Calculated properties

Crystal	Symmetry	Case	Method	Remark	Result
reaction Pt(cyclo[CCHCHCHCH])* → Pt* + cyclo[CCHCHCHCH]* on Si-terminated PtSi(011) (axes b < a < c)	-	-	rev-vdW-DF2	this method puts whole depositions too far uphill	ΔE_rxn (species adsorbed separately) 0.57 eV
amorphous In-Ga-Zn-O (In:Ga:Zn = 3:1:2)	-	In atom (bonded to 6 O; to 5 O without the defect; 2.66 Å from the defect) at interstitial H (charge -1; as a hydroxyl; nearest metals Zn at 2.2 Å, In at 2.4 Å, In at 2.6 Å, In at 2.7 Å and Ga at 3.0 Å)	r2SCAN	such values missed their lab check, which had only other elements; a learned potential made the glass; metals trap two of the electrons, and in HSE06 such forms are almost never as stable as charge +1	nuclear quadrupole interaction constant C_Q(¹¹⁵In) 163 MHz; η (EFG) 0.15
low-density a-InGaZnO4 model with ρ = 4.75 g·cm⁻³	-	In atom (bonded to 4 O; 3.61 Å from the defect) at interstitial H (charge -1; as H on metal; nearest metals Ga at 1.7 Å, Zn at 1.7 Å, Zn at 3.4 Å, In at 3.6 Å and Zn at 3.6 Å)	LAK on r²SCAN geometries	such values missed their lab check, which had only other elements; a learned potential made the glass; usually not the lowest form at this charge	nuclear quadrupole interaction constant C_Q(¹¹⁵In) 367 MHz
*NH3 → *NH2 + *H on NH*-precovered Mo(110), 7.1 NH* nm⁻²	-	surface cell area 1.12 nm²	harmonic transition-state theory on optB88-vdW//rev-vdW-DF2	the same calculation in rev-vdW-DF2 missed its lab check on clean surfaces' barriers; the layer has a lower arrangement that the search missed; counts from the reactant's rearranged layer; the search may have missed a lower arrangement of the layer; any barrier to entering the layer is left out	decadic logarithm of the reactive sticking coefficient at 300 °C in the absence of blocking by the layer -1.9
B2 NiAl	-	Sc substitutional on Ni	RPBE	not checked against measurements	defect relaxation volume 14.8 Å³; slope of the defect formation energy versus biaxial strain in the (001) plane (tensile positive) -95 meV/%; formation energy change per unit tensile strain under [100] uniaxial stress -29 meV/%
3C-SiC	F-43m	As substitutional on Si, q = +1	HSE06 (partly with r²SCAN force constants) + T-matrix	not checked against measurements; the defect's scattering is probably a little low; a weak resonance can come from the cell's size	resonance frequency for phonon scattering 6.4 THz
gaseous Rh(Me-amd)(CO)2	-	Me-amd: N,N'-dimethylacetamidinato	PBE0-D3(BJ)	-	coordination bond length Rh-N, central atom to ligand 2.067 Å; coordination bond length Rh-C, central atom to ligand 1.846 Å; IAO atomic charge at the Rh center 0.45 e; atoms-in-molecules (AIM) charge of the central Rh atom 0.65 e
molybdenum at the coincidence-lattice interface of rhodium (111) with the oxygen-terminated (0001) face of α-quartz SiO2	-	substitutional on Rh (1.0 Å from the interface plane, one solute per 0.81 nm²), 13:4 commensurate cells, misorientation 13.9°, SiO2 strains -1.5% and -1.5%	r2SCAN	not checked against measurements; an idealized interface, with no sites tried inside the SiO2	energy change on moving the solute from a substitutional site in bulk Rh to the segregation site -0.41 eV
saddle-point configuration for an inward O hop at the Si-terminated TaSi2(10-12) surface	-	4.9 oxygen adatoms per square nanometer (5 per cell), all left on the surface but the most weakly bound, which is between its best surface site and its best buried site no deeper than 2.15 Å	rev-vdW-DF2	the saddle leads to a state with a displaced host atom	height h of O above the top atoms of the bare surface 0.10 Å; closest oxygen–silicon contact distance 1.80 Å; closest oxygen–tantalum contact distance 1.98 Å; r(O···O) to the closest other O in the layer 2.46 Å; Bader charge on O -1.33 e
IrSi	Pnma	bound N–vacancy pair, with the vacancy on the Ir site,	r2SCAN	not checked against measurements	base-10 logarithm of the number of vacancies per host atom needed to bind half of the nitrogen atoms at 100 °C -23.2; base-10 logarithm of the number of vacancies per host atom needed to bind half of the nitrogen atoms at 400 °C -13.0; base-10 logarithm of the number of vacancies per host atom needed to bind half of the nitrogen atoms at 800 °C -8.3
Ga-Zn-O in the amorphous phase (Ga:Zn at. ratio 1:5)	-	Ga atom (neighbours O at 1.81, 1.83, 1.88 and 1.92 Å; nearest metal Zn at 3.16 Å; 4.95 Å from the defect) at an O vacancy (charge +1; the missing O was bonded to 1 Ga and 3 Zn; nearest metals Zn at 1.4 Å, Zn at 2.1 Å, Zn at 2.2 Å, Ga at 2.3 Å and Zn at 3.4 Å)	HSE06 on r²SCAN geometries	a learned potential made the glass; this form is never the stable one in HSE06	N_s↑ − N_s↓ in the atom's PAW sphere 0.002 electrons; atomic p spin population (PAW sphere) 0.003 electrons; d contribution to the atomic spin moment inside the PAW sphere 0.001 electrons
reaction Ru(tmm)(CO)3* → Ru(CO)3* + tmm* on Ru(0001) precovered with 7.5 NH per nm²	-	1.59 nm² cell, tmm: trimethylenemethane	RPBE//rev-vdW-DF2	the barrier may be too high, as the path starts above the reactants' lowest state; DFT didn't follow the whole path	E_a,app (from the gas-phase reactant) 1.87 eV